First-principles data

r2SCAN meta-GGA run on NbB12 [Fm-3m], (331) surface finished: specific surface energy = 2.4 J/m²
r2SCAN meta-GGA run on rhombohedral LaNdAl2O6 [R32], temperature: 300 finished: maximum directional lattice thermal conductivity at 300 K from the Boltzmann transport equation with r2SCAN = 8.43 W/mK, mean κ_lat at 300 K with no phonon–isotope scattering (r2SCAN phonon BTE) = 6.94 W/mK, Γ_4ph/Γ_total of heat-carrying phonons at 300 K (r2SCAN, BTE) = 13.0 %, r2SCAN BTE mean free path Λ50 at 50% thermal conductivity accumulation at 300 K = 3.3 nm, phononic thermal conductivity κph parallel to the crystallographic a axis at 300 K from the BTE at the r2SCAN level = 6.16 W/mK, κ_lat,b (300 K, BTE, r2SCAN) = 6.16 W/mK
r2SCAN meta-GGA run on tetragonal TaNb2Al [P42/mmc] finished: atomic volume = 17 Å3/atom
r2SCAN meta-GGA run on PmCu2BS4 [Ama2] finished: formation energy per atom = -1.0 eV atom⁻¹
r2SCAN+rVV10 run on orthorhombic BeCd2ZnAs8 [C222], (3 1 0) surface plane (remark: may be polar) finished: specific surface energy = 0.8 J/m²
r2SCAN meta-GGA run on Bi2Ir2O7 [Fd-3m] finished: ρ_calc = 11.01 g/cm^3, cohesive energy = 4.63 eV atom⁻¹, N(EF) = 0.366 per eV per atom
r2SCAN meta-GGA run on hexagonal Cu2PdTe3 [P63/mmc] finished: atomic volume = 21 Å3/atom
r2SCAN+rVV10 run on trigonal PdZrS2 [P3m1] finished: G = 28 GPa, Young modulus = 77 GPa
r2SCAN meta-GGA run on tetragonal Sc2ZnGa8 [P4/mmm] finished: magnetization M = 0.0 μB per atom
r2SCAN+U run on NiMn4O5 [R-3m] finished: formation energy per atom = -1.8 eV atom⁻¹
r2SCAN meta-GGA run on Nb2N [Pnnm] finished: G = 130 GPa, Young modulus = 336 GPa
the Bethe-Salpeter equation (on r2SCAN's bands, from G0W0's gap) run on rhombohedral In2(PCl3)(PF6)2 [R3], gap: G0W0 finished: calculated excitation energy of the lowest bright exciton (using the G0W0 quasiparticle gap) = 5.50 eV
DFT (PBEsol) run on tetragonal GeO2 [I41/amd], (1 0 1) surface plane finished: specific surface energy = 0.8 J/m²
HSEsol run on triclinic CsYSnS4 [P-1] finished: calculated energy band gap = 2.5 eV
r2SCAN+rVV10 run on tetragonal CaSn4Te5 [I4/mmm] finished: calculated energy band gap = 0.4 eV
r2SCAN+rVV10 run on CdIn2GeN4 [I-42m] finished: ρ_calc = 6.88 g/cm^3, cohesive energy = 3.88 eV atom⁻¹
r2SCAN meta-GGA run on MgTi2Ta2N5 [R-3m] finished: optical transmission window width above the lowest-energy plasmon = 0.00 eV, spectral width of the hyperbolic region = 0.00 eV, CIELAB chroma = 43, L* value = 74, a* (redness/greenness) = -4, b* value = 43
phonons alone in r2SCAN, at 300 K run on cubic Sc4As3Se [Pm-3m], spin-orbit: if heavy finished: electron-phonon resistivity ρe-ph at T = 300 K = 18.20 μΩ·cm, r2SCAN electron mean free path at 300 K, including any spin-orbit correction = 13.7 nm
r2SCAN, with independent particles run on tetragonal Re5Al3 [P4/mmm] finished: imaginary part of the film's refractive index at 248 nm = 2.78, film refractive index at 248 nm = 2.38
r2SCAN+rVV10 run on tetragonal LiBe2GaSe4 [I-42m] finished: ρ_calc = 4.35 g/cm^3, E_hull (compound itself excluded from the hull) = 38 meV/atom, cohesive energy = 3.86 eV atom⁻¹
Boltzmann equation in the hybrid HSE06 run on triclinic Be2Nb2O7 [P-1], temperature: 300 finished: mean phonon thermal conductivity at 300 K from Boltzmann transport with the HSE06 hybrid functional = 9.90 W/mK, phonon thermal conductivity κph in the direction where it is lowest, from the Boltzmann equation with HSE06 at 300 K = 8.79 W/mK, max-to-min anisotropy ratio of the phonon thermal conductivity at 300 K from HSE06 BTE calculations = 1.27, HSE06-BTE average phonon linewidth normalized by frequency at 300 K = 2.28 %, proportion of lattice thermal conductivity due to interband phonon tunnelling at 300 K (Boltzmann transport, HSE06) = 5.04 %
r2SCAN+rVV10 run on tetragonal Cs2PbGe [I41cd] finished: atomic volume = 42 Å3/atom
r2SCAN+D4 run on monoclinic TeSe4 [Cc] finished: ρ_calc = 4.48 g/cm^3, E_hull (compound itself excluded from the hull) = 110 meV/atom
r2SCAN meta-GGA run on orthorhombic Ba2SrOs3Ir3B6 [Cmme] finished: G = 55 GPa, Young modulus = 140 GPa